DFT results

* Ta3C2N (space group P63/mmc, no. 194), compare: mixture: LDA against the same mixture LDA decomposition energy (compound minus competing-phase mixture) 7 meV atom⁻¹
* Li4SbS2Br3 (space group P21/m, no. 11), compare: mixture: LDA against the same mixture LDA decomposition energy (compound minus competing-phase mixture) 17 meV atom⁻¹